W<sub>5</sub>MoN<sub>6</sub> (tungsten molybdenum nitride) (Pmm2), neutral vacancy on the W sublattice (V<sub>W</sub>) (site 3 of 3), pure-element reservoirs, 24-atom supercell by MACE-MPA-0 (machine-learned potential) => defect formation enthalpy ΔH<sub>f</sub> -0.3 eV
SnGeSi<sub>4</sub>N<sub>8</sub> (Pm), neutral antisite Sn on the Si sublattice (Sn<sub>Si</sub>) (site 3 of 4), pure-element reservoirs, 28-atom supercell by MACE-MPA-0 (machine-learned potential) => defect formation enthalpy ΔH<sub>f</sub> 4.0 eV
Li-Ag compound LiAg (P3m1), neutral vacancy on the Ag sublattice (V<sub>Ag</sub>) (site 1 of 2), Ag-rich limit, 36-atom supercell by BLYP (remark: doubtful: it includes the strain energy of another functional's geometry) => defect formation enthalpy ΔH<sub>f</sub> 0.6 eV
TaMoS<sub>3</sub>Te (P3m1), neutral antisite Te on the Mo sublattice (Te<sub>Mo</sub>), pure-element reservoirs, 24-atom supercell by MACE-MPA-0 (machine-learned potential) (remark: doubtful: it includes the strain energy of another functional's geometry) => defect formation enthalpy ΔH<sub>f</sub> 4.2 eV
spinel MgSc<sub>2</sub>S<sub>4</sub>, neutral vacancy on the S sublattice (V<sub>S</sub>), pure-element reservoirs, 28-atom supercell by r²SCAN => defect formation enthalpy ΔH<sub>f</sub> 4.7 eV
Li-Mg compound Li<sub>11</sub>Mg (P-6m2), neutral vacancy on the Mg sublattice (V<sub>Mg</sub>), Li-rich limit, 48-atom supercell by MACE-MPA-0 (machine-learned potential) => defect formation enthalpy ΔH<sub>f</sub> 0.7 eV
Al<sub>4</sub>BAs<sub>5</sub> (R3m), neutral antisite As on the Al sublattice (As<sub>Al</sub>) (site 2 of 4), pure-element reservoirs, 40-atom supercell by LDA (remark: doubtful: it includes the strain energy of another functional's geometry) => defect formation enthalpy ΔH<sub>f</sub> 2.0 eV
ordered W<sub>0.5</sub>Mo<sub>0.5</sub>N (Pmm2), neutral vacancy on the N sublattice (V<sub>N</sub>) (next to 2 Mo and 4 W), pure-element reservoirs, 32-atom supercell by PET-OMAD-S (machine-learned potential) => defect formation enthalpy ΔH<sub>f</sub> 0.8 eV
ordered Sn<sub>0.125</sub>Si<sub>0.375</sub>Ge<sub>0.5</sub> (P-43m), neutral vacancy on the Ge sublattice (V<sub>Ge</sub>), pure-element reservoirs, 32-atom supercell by PBEsol (remark: doubtful: it includes the strain energy of another functional's geometry) => defect formation enthalpy ΔH<sub>f</sub> 1.7 eV
ordered NaCl<sub>0.5</sub>Br<sub>0.5</sub> (R-3m), neutral antisite Cl on the Br sublattice (Cl<sub>Br</sub>), pure-element reservoirs, 28-atom supercell by PET-OMat-S+D3(BJ) (machine-learned potential) => defect formation enthalpy ΔH<sub>f</sub> -0.5 eV
β-Si<sub>3</sub>N<sub>4</sub>, neutral vacancy on the Si sublattice (V<sub>Si</sub>), N-rich limit, 42-atom supercell by r2SCAN+rVV10 => defect formation enthalpy ΔH<sub>f</sub> 9.1 eV
α-cristobalite SiO<sub>2</sub>, neutral vacancy on the Si sublattice (V<sub>Si</sub>), Si-rich limit, 24-atom supercell by PBEsol (remark: doubtful) => defect formation enthalpy ΔH<sub>f</sub> 15.7 eV
SnGeSeTe (R3m), neutral antisite Ge on the Te sublattice (Ge<sub>Te</sub>), pure-element reservoirs, 28-atom supercell by PBEsol (remark: doubtful) => defect formation enthalpy ΔH<sub>f</sub> 1.3 eV
ordered WGe<sub>0.5</sub>Si<sub>1.5</sub> (Cmmm), neutral vacancy on the Si sublattice (V<sub>Si</sub>) (next to 2 Ge, 3 Si and 5 W), pure-element reservoirs, 24-atom supercell by PBE (remark: doubtful: it includes the strain energy of another functional's geometry) => defect formation enthalpy ΔH<sub>f</sub> 2.0 eV
ordered MoSe<sub>0.5</sub>Te<sub>1.5</sub> (P2<sub>1</sub>/m), neutral vacancy on the Te sublattice (V<sub>Te</sub>) (site 3 of 3), pure-element reservoirs, 24-atom supercell by PET-OMat-S (machine-learned potential) (remark: doubtful: it includes the strain energy of another functional's geometry) => defect formation enthalpy ΔH<sub>f</sub> 1.7 eV
GaInAsSb (P3m1), neutral antisite In on the Sb sublattice (In<sub>Sb</sub>) (next to 3 Ga and 1 In), pure-element reservoirs, 36-atom supercell by PBE => defect formation enthalpy ΔH<sub>f</sub> 1.3 eV
ordered Ge<sub>0.125</sub>Si<sub>0.875</sub> (R3m), neutral vacancy on the Si sublattice (V<sub>Si</sub>) (site 3 of 7), Si-rich limit, 32-atom supercell by PBE (remark: doubtful: it includes the strain energy of another functional's geometry) => defect formation enthalpy ΔH<sub>f</sub> 2.2 eV
InGa<sub>5</sub>As<sub>6</sub> (indium gallium arsenide) (P31m), neutral antisite In on the Ga sublattice (In<sub>Ga</sub>) (site 2 of 2), pure-element reservoirs, 36-atom supercell by r2SCAN+D3(BJ) (remark: doubtful: it includes the strain energy of another functional's geometry) => defect formation enthalpy ΔH<sub>f</sub> 0.3 eV
SnCSi<sub>6</sub> (P-42m), neutral interstitial Cu atom (Cu<sub>i</sub>), pure-element reservoirs, 32-atom supercell by r²SCAN (remark: doubtful: it includes the strain energy of another functional's geometry) => defect formation enthalpy ΔH<sub>f</sub> 0.4 eV
WSSe, neutral vacancy on the W sublattice (V<sub>W</sub>) in a sheet, pure-element reservoirs, 36-atom supercell by MACE-MPA-0+D3(BJ) (machine-learned potential) => defect formation enthalpy ΔH<sub>f</sub> 3.4 eV
rutile-type CaBr<sub>2</sub>, neutral vacancy on the Ca sublattice (V<sub>Ca</sub>), Br-rich limit, 24-atom supercell by PBEsol => defect formation enthalpy ΔH<sub>f</sub> 1.9 eV
In4PAs3 (I-42m), neutral As-on-P antisite, 32-atom cell, from the pure elements by LDA (remark: doubtful: it includes the strain energy of another functional's geometry) => defect formation enthalpy ΔH<sub>f</sub> -0.2 eV
In<sub>3</sub>NAs<sub>2</sub> (P3m1), neutral In interstitial (In<sub>i</sub>), pure-element reservoirs, 24-atom supercell by PBEsol => defect formation enthalpy ΔH<sub>f</sub> 1.2 eV
InAl<sub>4</sub>P<sub>3</sub>As<sub>2</sub> (R3m), neutral vacancy on the Al sublattice (V<sub>Al</sub>) (site 1 of 4), pure-element reservoirs, 40-atom supercell by r²SCAN (remark: doubtful) => defect formation enthalpy ΔH<sub>f</sub> 4.5 eV
AlAs (aluminum arsenide) (I-4m2), neutral vacancy on the Al sublattice (V<sub>Al</sub>), in-plane strain: +1.5% biaxial, plane: (001), cell size: 32 atoms, μ_As at the As-rich limit by PET-OMat-S (machine-learned potential) => defect formation enthalpy ΔH<sub>f</sub> 3.2 eV
ordered BeTe<sub>0.25</sub>Se<sub>0.75</sub> (P-43m), neutral Be interstitial (Be<sub>i</sub>), pure-element reservoirs, 32-atom supercell by PET-OMat-S (machine-learned potential) => defect formation enthalpy ΔH<sub>f</sub> 3.8 eV
ordered MoS<sub>0.5</sub>Se<sub>1.5</sub> (P3m1), neutral vacancy on the Mo sublattice (V<sub>Mo</sub>) (next to 6 Se), (0001) biaxial strain ε = -1%, 24-atom cell, relative to the pure elements by SCAN (remark: doubtful: it includes the strain energy of another functional's geometry) => defect formation enthalpy ΔH<sub>f</sub> 5.3 eV
ordered Ga<sub>0.75</sub>Al<sub>0.25</sub>P (P3m1), neutral antisite Ga on the Al sublattice (Ga<sub>Al</sub>), pure-element reservoirs, 32-atom supercell by PBE+D3(BJ) (remark: doubtful: it includes the strain energy of another functional's geometry) => defect formation enthalpy ΔH<sub>f</sub> 0.4 eV
rutile HfO<sub>2</sub>, neutral interstitial H atom (H<sub>i</sub>), O-rich limit, 24-atom supercell by PBE (remark: doubtful: it includes the strain energy of another functional's geometry) => defect formation enthalpy ΔH<sub>f</sub> 2.6 eV
Ga<sub>6</sub>P<sub>3</sub>Sb<sub>2</sub>As (P1), neutral antisite As on the Sb sublattice (As<sub>Sb</sub>), pure-element reservoirs, 48-atom supercell by PBE (remark: doubtful: it relaxed to a cell whose proportions differ from the given one's by over 8%) => defect formation enthalpy ΔH<sub>f</sub> -0.6 eV
ordered W<sub>0.2</sub>Mo<sub>0.8</sub>C (Amm2), neutral vacancy on the C sublattice (V<sub>C</sub>) (site 1 of 3), pure-element reservoirs, 30-atom supercell by optB88-vdW (remark: doubtful: it includes the strain energy of another functional's geometry) => defect formation enthalpy ΔH<sub>f</sub> 2.3 eV
YInN<sub>2</sub> (yttrium indium nitride) (P4/mmm), neutral vacancy on the N sublattice (V<sub>N</sub>) (next to 2 In and 4 Y), pure-element reservoirs, 32-atom supercell by PBEsol => defect formation enthalpy ΔH<sub>f</sub> 2.1 eV